Calculated properties

Q: What does HSE06 give for tetragonal Hf3GeO8(112) (#121) (top layer 2 O, then O, from the bulk band edges)?
A: The ionisation energy is 8.59 eV.

Task: estimate the HSE06 result for tetragonal Mg4TeSe2S(100) (#115) (top layer Mg2Se2, then Mg2TeS, from the bulk band edges).
Answer: ionisation energy 6.00 eV

Q: What does r2SCAN+rVV10 give for the (110) surface plane of orthorhombic indium monoselenide (InSe) (#58) (top layer Se, then Se and In, from the bulk band edges)?
A: The ionisation energy is 5.61 eV.

Task: estimate the r2SCAN+rVV10 result for cubic ordered AlSb0.25As0.75(210) (#215) (top layer Al, then 2 As, from the bulk band edges).
Answer: ionisation energy 5.28 eV

Q: What does HSE06 give for monoclinic ordered Sr0.5Ca0.5N(31-1) (#12) (top layer Ca, then Sr2N4, from the bulk band edges)?
A: The ionisation energy is 2.98 eV.

Task: estimate the HSE06 result for cubic NiCoCr4S8(100) (#216) (top layer Ni, then Cr2S4, from the bulk band edges).
Answer: ionisation energy 6.15 eV

Task: estimate the r2SCAN result for the (101) surface plane of orthorhombic barium aluminate (BaAl2O4) (#19) (top layer Ba4O4, then O, from the bulk band edges).
Answer: ionisation energy 5.08 eV

Task: estimate the r2SCAN+rVV10 result for monoclinic BaGeSiS4(110) (#11) (top layer S, then S and BaGe, from the bulk band edges).
Answer: ionisation energy 5.96 eV